Computed values

r²SCAN predicts that tetragonal intermetallic Ti5MoZn4 (space group P4/mmm) has a single-crystal elastic constant C11 of 170 GPa, a single-crystal elastic constant C12 of 114 GPa, a single-crystal elastic constant C13 of 99.0 GPa, a single-crystal elastic constant C33 of 161 GPa, a single-crystal elastic constant C44 of 62.2 GPa and a single-crystal elastic constant C66 of 94.4 GPa.